Calculated properties

Q: What does r²SCAN+rVV10 give for Ta_4 adsorbed on TMS-functionalized α-cristobalite SiO2(101) (2.4 O-TMS and 2.4 OH groups per nm²) (lowest form found, unreacted with the surface) (remark: this method missed its lab check; may include a change of the surface itself; an atom lies within the surface; rests on an intact structure that is metastable against reacting with the surface)?
A: The E_form per atom (vs. bulk metal) is 3.84 eV, the binding energy per atom relative to free atoms (positive = bound) is 4.47 eV and the fragmentation energy into adsorbed clusters of 2 and 2 atoms is 5.28 eV.

Task: estimate the B2GP-PLYP-D3(BJ)//ωB97X-D3(BJ) result for the gas-phase dissociative ionization e⁻ + Hf(NH2)3(NMe2) → Hf(NH2)3 + NMe2⁺ (rearranged) + 2 e⁻ (remark: not checked against measurements).
Answer: 0 K thermochemical limit for the reaction 9.87 eV

Task: estimate the HSE result for an O vacancy near the interface of SiO2 on the polar faces of Al0.25Ga0.75N (2.6 Å into the amorphous SiO2 from interface 1, the metal face, (0001), of Al0.25Ga0.75N against SiO2, at a site bonded to 2 Si) (remark: one site in one model; this method missed its lab check; includes rebonding).
Answer: configuration coordinate displacement ΔQ for the +2/0 transition 10.7 amu^½ Å

Q: What does rev-vdW-DF2//r²SCAN+rVV10 give for the reaction N-H* + Sn(iPr)(NMe2)3 → N-Sn(iPr)(NMe2)2* + HNMe2 (first ligand exchange) on (0001) surface of β-Si3N4 covered with NH2 (6.0 nm⁻²) and NH (6.0 nm⁻²) (1.50 nm² cell) (remark: not checked against measurements; includes a rearrangement after desorption)?
A: The ΔE for desorption of the volatile product is -0.46 eV.

Task: estimate the optB88-vdW//rev-vdW-DF2 result for Cl transfer from adsorbed SiCl2I to the Ni/Si-terminated NiSi(010) surface (unit cell with b < a < c) to give SiClI* and Cl* (remark: not checked against measurements).
Answer: energy change of the surface reaction, each species adsorbed on its own -0.73 eV

Q: What does PBEsol ΔSCF on r²SCAN+rVV10 geometries give for a surface O atom (bonded to 2 Al, and to In of the adsorbate; level with the adsorbate-free surface's top heavy atom; one of 2 alike) beside the adsorbed product of the step O-H* + O-InMe2* → (O)2InMe* + CH4 (earlier: InMe3 binds at O-H and loses Me as CH4) on hydroxylated α-Al2O3(0001), with 15.3 bridging OH per nm² (coverage 0.73 per nm²) (remark: its lab check passed, but had no case like this; the product may have lower forms)?
A: The O 1s core ionization energy (relative to the vacuum level of the surface with no adsorbate, calibrated using one experimental peak) is 533.74 eV and the O 1s core-level shift with respect to the substrate line is -0.60 eV.

Q: What does transition-state theory on RPBE with r²SCAN+rVV10's prefactor give for a single Ta adatom at a B step (with a triangular microfacet) of Re(0001) (remark: the same calculation in r2SCAN+rVV10 missed its lab check on barriers)?
A: The hop-over (roll-over) step-descent rate per path at 25 °C is 1.5e-13 s⁻¹, the hop-over (roll-over) step-descent rate per path at 100 °C is 1.7e-08 s⁻¹, the hop-over (roll-over) step-descent rate per path at 250 °C is 0.010 s⁻¹ and the hop-over (roll-over) step-descent rate per path at 400 °C is 16 s⁻¹.

Q: What does DD-r²SCAN give for Mg on Si's site next to interstitial C in 4H-SiC (space group P63mc) (on the quasi-cubic site of Si, net spin 0 μB at charge 0 and 1 μB at charge -1)?
A: The acceptor level (0/-) above Ev is 1.98 eV and the acceptor level (0/-) below Ec is 1.52 eV.